At the HSE06 hybrid DFT level, triclinic RbCrTi₃O₈ (P1, No. 1) shows a calculated electronic band gap of 3.35 eV.
At the DFT (PBE) level, cubic EuIn (Pm3̄m, No. 221) shows a calculated electronic band gap of 0.00 eV.
At the HSE06 hybrid DFT level, orthorhombic CaSc₂ThO₆ (Pmn2₁, No. 31) shows a calculated electronic band gap of 5.94 eV.
According to HSE06 hybrid DFT, rhombohedral Ba₃Er₂O₆ (R3̄c, No. 167) (remark: 4f levels left out) has a calculated electronic band gap of 4.99 eV.
According to HSE06+D3, Bi2ZnTiO6 (P4mm) has a calculated electronic band gap of 2.60 eV.
According to r2SCANh, Ba2(SeO3)(SeO4) (P21/m) has a calculated electronic band gap of 5.48 eV.
According to r2SCAN meta-GGA, monoclinic Cs₄PdHgSb₂ (C2/m, No. 12) has a calculated electronic band gap of 1.07 eV.
According to HSE06 hybrid DFT, orthorhombic Tl₂BiF₅ (Cmcm, No. 63) has a calculated electronic band gap of 4.53 eV.
According to HSE06 hybrid DFT, hexagonal CsHgCl (P6₃/mmc, No. 194) has a calculated electronic band gap of 2.71 eV.
At the HSE06 hybrid DFT level, orthorhombic RbSrBr₃ (Pnma, No. 62) shows a calculated electronic band gap of 5.82 eV.
According to HSE06 hybrid DFT, AgRhS2 (R-3m) has a calculated electronic band gap of 1.61 eV.
At the r2SCAN meta-GGA level, LuRhGe (Pnma) shows a calculated electronic band gap of 0.00 eV.